Simulation summary

Formula, Space group, Case, Functional, Calculated band gap [eV]
MgHg2STe2, Cm, under 1.5 GPa, r2SCAN, 0.5